{"compound": "tetragonal (P42/nmc) ZrO2:Sr with Sr at a cation-site fraction of 6.25% and compensating V_O at an O-site fraction of 3.12%", "system": "polar-phase (111) in-plane lattice, ε_∥ = 0%, this phase in its lowest-energy epitaxial orientation, single quasirandom Zr30Sr2O62 supercell", "method": "r²SCAN", "remark": "not checked against measurements", "computed VBM–CBM gap (counting any defect levels) [eV]": 4.5}
{"compound": "amorphous In-Ga-Zn oxide (In:Ga:Zn = 1:2:1)", "system": "In atom (neighbours O at 2.12, 2.13 and 2.14 Å; nearest metal In at 3.14 Å; 1.74 Å from the defect) with the most spin in its sphere at an O vacancy (charge +1; the missing O was bonded to 1 In and 2 Ga; nearest metals In at 1.7 Å, Ga at 2.0 Å, Ga at 2.0 Å, Ga at 3.6 Å and Ga at 3.8 Å)", "method": "LAK on r2SCAN geometries", "remark": "a learned potential made the glass; this form is never the stable one in HSE06", "s contribution to the local spin moment in the PAW sphere [electrons]": 0.198, "atomic p spin population (PAW sphere) [electrons]": 0.104, "local d spin magnetization in the PAW sphere [electrons]": -0.007}
{"compound": "2-atom Cu cluster on hydroxylated monoclinic HfO2(-111), with 2.3 terminal OH and 2.3 bridging OH per nm²", "system": "minimum-energy configuration found, non-reacted with the surface", "method": "r2SCAN+rVV10", "remark": "this method missed its lab check", "energy released per atom when isolated adatoms aggregate into the cluster (positive if exothermic) [eV]": 1.09, "detachment energy of one atom to an isolated adatom [eV]": 2.17, "energy per atom above the bulk-metal reference [eV]": 1.63, "mean adsorption energy per atom relative to free atoms (positive = exothermic) [eV]": 2.51}
{"compound": "reaction CHC* → CH* + C* on Si-terminated hexagonal MoSi2(10-11)", "method": "r2SCAN+rVV10//rev-vdW-DF2", "remark": "not checked against measurements", "energy of reaction with all species adsorbed separately [eV]": 0.13}
{"compound": "SiH2(NEt2)2 adsorbed on Si(110), with one H on each top Si atom", "system": "coverage 0.60 per nm², intact", "method": "r2SCAN+rVV10", "remark": "not checked against measurements", "adsorption energy E_ads (negative = exothermic) [eV]": -0.56}
{"compound": "cluster of 3 Pd atoms on the clean Ti termination of TiN(111)", "system": "energetically best arrangement flat on the substrate", "method": "GGA-PBEsol", "remark": "includes a change of the slab's own moment; the slab's magnetism may be an artefact", "shortest Pd-Pd distance in the cluster [angstrom]": 2.85, "nearest-neighbour distance to surface Ti [angstrom]": 2.54, "Σq_Bader over the cluster atoms [e]": -2.45, "total Hirshfeld spin moment of the cluster [μB]": 0.0, "cluster–support adhesion energy, E_adh (gas-phase cluster fixed in the adsorbed geometry as reference, positive for binding) [eV]": 12.14}
{"compound": "diamond-cubic Ge", "space_group": "Fd-3m", "system": "Br on Ge's site, charge +1", "method": "HSE06", "remark": "rough, as its electronic state depends on the k-points", "Br–Ge distance to the 4 nearest Ge neighbors [angstrom]": 2.76}
{"compound": "hydroxylated α-Al2O3(0001) surface with 15.3 bridging OH groups per nm²", "system": "C atom (in C10H14IrO4; bonded to 3 H and C; one of 4 alike) of the adsorbed product of the step O-H* + Ir(acac)3 → O-Ir(acac)2* + Hacac, areal coverage of 0.73 per square nanometer", "method": "PBEsol ΔSCF on r2SCAN+rVV10 geometries", "remark": "not checked against measurements; the product may have lower forms", "core-level C 1s binding-energy shift (relative to C bonded to 3 H and C in gaseous Ir(acac)3) [eV]": -1.09}
{"compound": "reaction Rh(EtCp)(cod)(g) + 39/2 HCHO(g) → Rh(s) + 39/2 CO(g) + 15 CH4(g)", "system": "cod: 1,5-cyclooctadiene", "method": "rev-vdW-DF2", "remark": "this method missed its lab check, putting depositions too far uphill", "reaction energy (electronic) [eV]": -6.92, "free energy change of the reaction at 200 °C, 1 bar of each gas [eV]": -17.12, "free energy change of the reaction at 300 °C, 1 bar of each gas [eV]": -19.13, "free energy change of the reaction at 400 °C, 1 bar of each gas [eV]": -21.10}
{"compound": "tetragonal perovskite BaTiO3", "system": "Co atom occupying a Ba lattice site (Co_Ba)", "method": "DD-RSH-CAM", "remark": "the perfect host is probably unstable at 0 K; less sure for a partly filled d or f shell; the carriers may be the host's own; a charge may not be stable; this method missed its lab check", "trap level E_t − E_v (+3/+1) [eV]": 0.93, "trap depth E_c − E_t (+3/+1) [eV]": 3.41}
{"compound": "the aqueous reaction SiH2F(SiH3) + H2O → HF + SiH2(OH)(SiH3)", "system": "undissociated molecules at 1 mol/L in pure water, no explicit solvent", "method": "DLPNO-CCSD(T)/CBS//B3LYP-D4 plus ωB97M-V/SMD solvation", "remark": "checked against only a few measurements; the continuum hydrates HF too weakly", "reaction free energy at 25 °C [kJ/mol]": 31.8}
{"compound": "protonolysis reaction GeCl4(g) + N2H4(g) → GeCl3NHNH2(g) + HCl(g)", "method": "PBE0-D3(BJ)//ωB97X-D3(BJ)", "remark": "the same calculation in ωB97M-V missed its lab check on activation energies", "enthalpy barrier at 298 K with respect to the free reactants on the singlet potential energy surface [kJ/mol]": 39.5}
{"compound": "single Cs adatom on a free-standing pristine 1H-MoS2 monolayer", "method": "rev-vdW-DF2 on r2SCAN+rVV10 geometries", "remark": "not checked against measurements", "energy barrier for passing through the monolayer from the landing site [eV]": 13.40}
{"compound": "CHCC* → CH* + C2* on Mo(110)", "method": "optB88-vdW//rev-vdW-DF2", "remark": "not checked against measurements", "energy of reaction with all species adsorbed separately [eV]": -0.89}
{"compound": "amorphous In-Ga mixed oxide with a molar In-to-Ga ratio of 1:2", "system": "In atom (bonded to 5 O; 2.15 Å from the defect) at an O vacancy (charge 0; the missing O was bonded to 4 In; nearest metals In at 1.9 Å, In at 2.1 Å, In at 2.2 Å, Ga at 3.3 Å and In at 3.6 Å)", "method": "r²SCAN", "remark": "such values missed their lab check, which had only other elements; a learned potential made the glass", "C_Q(¹¹⁵In) [MHz]": -153, "asymmetry parameter η of the electric field gradient tensor": 0.86}
{"compound": "reaction Ru(EtCp)(dmpd)* → Ru(cyclo[C(CHCH3)CHCHCHCH])(dmpd)* + H* on Ru(0001) precovered with 1.3 (EtCp) per nm²", "system": "1.59 nm² cell, dmpd: 2,4-dimethylpentadienyl", "method": "harmonic transition-state theory on optB88-vdW//rev-vdW-DF2", "remark": "the same calculation in rev-vdW-DF2 missed its lab check on clean surfaces' barriers; may be too fast, as any rise to the separated fragments isn't counted", "lg(k_fwd/s⁻¹) at 200 °C": 8.4, "lg(k_fwd/s⁻¹) at 300 °C": 9.2, "lg(k_fwd/s⁻¹) at 400 °C": 9.8}
{"compound": "2H-WSe2", "system": "Er atom occupying a W lattice site (Er_W)", "method": "DD-RSH-CAM", "remark": "the carriers may be the host's own; this method missed its lab check; 4f levels left out", "trap level E_t − E_v (0/−1) [eV]": 0.42, "trap depth E_c − E_t (0/−1) [eV]": 1.08, "trap level E_t − E_v (−1/−2) [eV]": 0.84, "trap depth E_c − E_t (−1/−2) [eV]": 0.67}
{"compound": "pristine Pt(111)", "system": "one impact of a neutral 6.8 eV Xe atom, target at 0 K, bombarded at 30° to the normal, line of incidence 1.11 and 1.77 Å from two Pt atoms in the top surface plane, depth zero at the highest host atom, negative on the vacuum side", "method": "r2SCAN molecular dynamics", "remark": "one trajectory, not a mean", "instantaneous separation r between the projectile and its nearest neighbour at 1.3 fs [angstrom]": 4.47, "instantaneous separation r between the projectile and its nearest neighbour at 24 fs [angstrom]": 3.89, "instantaneous separation r between the projectile and its nearest neighbour at 44.4 fs [angstrom]": 3.41, "instantaneous separation r between the projectile and its nearest neighbour at 65 fs [angstrom]": 3.01, "instantaneous separation r between the projectile and its nearest neighbour at 86.3 fs [angstrom]": 2.61, "instantaneous separation r between the projectile and its nearest neighbour at 117.8 fs [angstrom]": 2.18}
{"compound": "rupture of the silicon–oxygen bond of the low-k organosilicate model compound Si(OSiH3)2(CH3)-OSiH3 by the OH⁻ anion in an aqueous medium", "system": "3 additional explicit water molecules, 1 M etchant, associative mechanism", "method": "B3LYP-D4/C-PCM", "remark": "this method missed its lab check", "rise in G at 25 °C evaluated between the same two points as the ωB97M-V barrier [kJ/mol]": 73.2}
{"compound": "gas-phase LaCl3(C2H4) fragmenting into LaCl2(C2H4) and atomic chlorine", "method": "CCSD(T)//ωB97X-D3(BJ)", "remark": "not checked against measurements", "bond dissociation energy at 0 K [eV]": 4.83}
{"compound": "wurtzite AlN with Ca on 12.5% of the cation sites and compensating vacancies on 4.17% of the N sites", "system": "stress-free, one quasi-random Al42Ca6N46 cell", "method": "r2SCAN+rVV10", "mean net Bader charge of Al [e]": 2.49, "mean net Bader charge of Ca [e]": 1.41, "mean net Bader charge of N [e]": -2.46}
{"compound": "substrate-free Hf0.5Zr0.5O2 film with a thickness of 10 cation layers, cut parallel to the (110) plane of the polar Pca21 crystal", "system": "c-axis polarization, alternating hafnium and zirconium planes, uncovered surfaces", "method": "PBEsol on r2SCAN+rVV10 geometries", "remark": "not checked against measurements", "E_surf (mean of both faces) [J/m2]": 1.6, "ΔE vs. bulk monoclinic (P21/c) [meV per cation]": 422.0, "total energy of the corresponding bulk phase relative to the bulk m-phase (P21/c) [meV per cation]": 55.8, "unsigned vacuum potential jump ΔV_vac between opposite faces [eV]": 0.01}
{"compound": "decomposition of chemisorbed or physisorbed CH2NH2 to surface-bound CHNH2 and H on Al/Sc-terminated Al3Sc(111)", "method": "harmonic transition-state theory on r2SCAN+rVV10//rev-vdW-DF2", "remark": "the same calculation in rev-vdW-DF2 missed its lab check on barriers", "lg(k_fwd/s⁻¹) at 200 °C": 1.8, "lg(k_fwd/s⁻¹) at 300 °C": 3.8, "lg(k_fwd/s⁻¹) at 400 °C": 5.1, "log10 of the reverse reaction rate per site in s⁻¹ at unit coverages and 300 °C": 0.7}
{"compound": "gas-phase reaction Al(C2H5)2(MeCp) → Al(C2H5)(MeCp) + C2H5", "method": "a collision-limit estimate on ωB97M-V//PBE0-D3(BJ) with Lindemann falloff", "remark": "not checked against measurements", "log10(k_max / s⁻¹) at 300 °C in 100 Pa N2, with k_max an upper bound on the rate constant": -7.7}
{"compound": "gas-phase reaction Rh(CO)3(NO)⁻ → Rh(CO)3⁻ + NO", "method": "ωB97M-V//ωB97X-D3(BJ)", "remark": "not checked against measurements; the double hybrid and the other functionals disagree", "dissociation energy at 0 K [eV]": 0.52}
{"compound": "gaseous BH(OEt)", "system": "name: ethoxohydridoboron", "method": "binary-encounter-Bethe (BEB) theory on Hartree-Fock orbitals with an ωB97M-V threshold", "remark": "not checked against measurements", "maximum total electron-impact ionization cross section [Å²]": 8.86, "electron impact energy at maximum σ_ion [eV]": 78}
{"compound": "restructured clean β-Ga2O3(010) after a surface uptake of 5.1 HBr nm⁻²", "system": "simulation cell with a 1.37 nm² cross-section parallel to the surface", "method": "r2SCAN+rVV10", "remark": "a rebuilt layer, which a real surface needn't reach; from a provisional projection", "mean H-O ICOHP for added H bonded to 1 O [eV]": -8.84, "mean H-O bond order (ICOBI) for added H bonded to 1 O": 0.74}
{"compound": "polar orthorhombic (Pca21) ZrO2 with Ge on 3.12% of the cation sites and uncompensated vacancies on 1.56% of the O sites", "system": "stress-free, one quasi-random Zr31GeO63 cell", "method": "LDA", "remark": "not checked against measurements", "lattice parameter a [angstrom]": 5.219, "b-axis lattice parameter [angstrom]": 5.009, "c-axis length [angstrom]": 5.041}
{"compound": "antiferrodistortive SrTiO3", "system": "Ti vacancy (V_Ti), -1 charge state, S = 1/2, symmetry close to C1", "method": "DD-PBE0 on HSE06 geometries", "remark": "this charge is never the stable one; the state is in doubt; some of the distortion may be the host's own", "total oxygen spin population [electrons]": 1.00, "total strontium spin population [electrons]": 0.00, "total titanium spin population [electrons]": 0.00}
{"compound": "the aqueous cleavage of the B-N bond of B(OH)2-NHBH2 (a cluster model of boron nitride) by HF with H3O⁺", "system": "3 further explicit waters, etchant at 1 mol/L, its parts already together, an alternative to the lowest path found, associative path", "method": "r2SCAN-D4/SMD//B3LYP-D4", "remark": "this method missed its lab check", "Gibbs free energy of activation ΔG‡ at 25 °C for the greatest climb from the reactants or any previously reached minimum [kJ/mol]": 58.7}
{"compound": "CaCu2P2", "space_group": "I4/mmm, No. 139", "system": "crystal structure from r2SCAN", "method": "GGA-PBEsol", "G/A (ballistic) across (001) [×10¹⁵ S/m²]": 0.373, "G/A (ballistic) across (100) [×10¹⁵ S/m²]": 0.293, "G/A (ballistic) across (110) [×10¹⁵ S/m²]": 0.294, "G/A (ballistic) across (101) [×10¹⁵ S/m²]": 0.306, "G/A (ballistic) across (111) [×10¹⁵ S/m²]": 0.303}
{"compound": "cubic BP", "system": "La atom occupying a B lattice site (La_B)", "method": "HSE06", "shortest La–P bond length, q = +1 [angstrom]": 2.51, "off-center displacement of La (charge state +1) [angstrom]": 0.82, "shortest La–P bond length, q = 0 [angstrom]": 2.55, "off-center displacement of La (charge state 0) [angstrom]": 0.82}